Calculated properties

At the DFT-PBEsol level, WRuO$_4$(010) in Cmmm (slab thickness = 3.4 Å) shows an electronic density of states near the Fermi level (within about 0.2 eV) of 1.123 states/eV per atom.
At the DFT-PBE level, the (10-10) surface of PtBi2 in P31m (11.6 Å film) shows an electronic density of states near the Fermi level (within about 0.2 eV) of 0.411 states/eV per atom.
At the DFT-PBE level, W$_2$Ag(11$\bar{2}$0) in P$\bar{3}$m1 (slab thickness = 11.6 Å) shows an electronic density of states near the Fermi level (within about 0.2 eV) of 0.837 states/eV per atom.
According to DFT-PBE, the (111) surface of fluorite-type PtAl2 in Fm-3m (10.2 Å film) has an electronic density of states near the Fermi level (within about 0.2 eV) of 0.385 states/eV per atom.
At the DFT (LDA) level, ordered TaAs$_{0.5}$P$_{0.5}$(010) in Imm2 (slab thickness = 6.7 Å) (remark: doubtful) shows an electronic density of states near the Fermi level (within about 0.2 eV) of 0.464 states/eV per atom.
According to PW91, MnP-type RhGe(001) (slab thickness = 9.7 Å) has an electronic density of states near the Fermi level (within about 0.2 eV) of 0.560 states/eV per atom.
At the DFT-PBEsol level, NbWMo in Fmm2 shows an electronic density of states near the Fermi level (within about 0.2 eV) of 0.482 states/eV per atom and an average electron speed at the Fermi level of 8.073 10⁵ m/s.
At the DFT-PBE level, MnAu$_2$ in I4/mmm shows an electronic density of states near the Fermi level (within about 0.2 eV) of 0.298 states/eV per atom, an average electron speed at the Fermi level of 8.472 10⁵ m/s, a spin polarization near the Fermi level of -1.07 % and a largest on-site spin moment of 3.877 μB. When it is measured, the ordered moment is 3.04 μB (tetragonal, for Mn, 290 K).
According to DFT-PBE, a slab cut parallel to the (110) plane of NiFe (thickness ≈ 9 Å, indexed as {100} in the underlying cubic cell, Mn substituted for the outermost Fe) has an electronic density of states near the Fermi level (within about 0.2 eV) of 0.803 states/eV per atom and a largest on-site spin moment of 3.797 μB.
According to r2SCAN+SOC, the (100) surface of MnP-type IrSi in Pnma (13.9 Å film) has an electronic density of states near the Fermi level (within about 0.2 eV) of 0.564 states/eV per atom.
At the WC level, SrCu2Sb2 in P4/nmm shows an electronic density of states near the Fermi level (within about 0.2 eV) of 0.315 states/eV per atom.
At the DFT-PBEsol level, Pt$_2$Ga$_3$(0001) in P$\bar{3}$m1 (slab thickness = 10.4 Å) (remark: doubtful) shows an electronic density of states near the Fermi level (within about 0.2 eV) of 0.189 states/eV per atom.
At the DFT-r2SCAN level, a slab cut parallel to the (100) plane of TaWMo (around 8 Å in thickness, indices relative to the ordered structure's axes, outermost Mo exchanged for Re) shows an electronic density of states near the Fermi level (within about 0.2 eV) of 0.952 states/eV per atom.
At the DFT-PBE level, FeNi$_4$(100) in C2/m (slab thickness = 3.6 Å) shows an electronic density of states near the Fermi level (within about 0.2 eV) of 1.567 states/eV per atom, a spin polarization near the Fermi level of -77.06 % and a largest on-site spin moment of 2.876 μB.
At the DFT-PBE level, Sc$_2$PtLi(110) in Fm$\bar{3}$m (slab thickness = 7.0 Å) shows an electronic density of states near the Fermi level (within about 0.2 eV) of 1.193 states/eV per atom.
According to DFT-PBEsol, Fe$_4$Ni in Fmmm has an electronic density of states near the Fermi level (within about 0.2 eV) of 0.986 states/eV per atom, a spin polarization near the Fermi level of -23.48 % and a largest on-site spin moment of 2.541 μB.
At the DFT-PBE level, TaZrCu(100) in I4mm (slab thickness = 7.2 Å) shows an electronic density of states near the Fermi level (within about 0.2 eV) of 1.043 states/eV per atom.
According to DFT (LDA), a two-dimensional structure of In$_2$Te$_3$ in R$\bar{3}$m (layer count 1) has an electronic density of states near the Fermi level (within about 0.2 eV) of 0.425 states/eV per atom.
According to DFT-r2SCAN, the (100) surface of SrSnP in P4/nmm (8.6 Å film) has an electronic density of states near the Fermi level (within about 0.2 eV) of 0.331 states/eV per atom.
According to PBEsol+SOC, a slab cut parallel to the (111) plane of PdCd$_3$ (about 7 Å thick, with mercury in place of the outermost cadmium) (remark: doubtful) has an electronic density of states near the Fermi level (within about 0.2 eV) of 0.382 states/eV per atom.
At the DFT-PBEsol level, CuBi(10$\bar{1}$0) in P6$_3$/mmc (slab thickness = 11.3 Å) shows an electronic density of states near the Fermi level (within about 0.2 eV) of 0.311 states/eV per atom.
According to DFT-PBEsol, ScNbInC(10$\bar{1}$0) in P6$_3$mc (slab thickness = 8.4 Å) has an electronic density of states near the Fermi level (within about 0.2 eV) of 0.773 states/eV per atom.
At the DFT-PBEsol level, a (11-20) film of HfAl (about 8 Å thick) (remark: doubtful) shows an electronic density of states near the Fermi level (within about 0.2 eV) of 0.625 states/eV per atom.
According to DFT-PBE, MoCrAl(110) in I4mm (slab thickness = 11.0 Å) (remark: doubtful) has an electronic density of states near the Fermi level (within about 0.2 eV) of 0.875 states/eV per atom.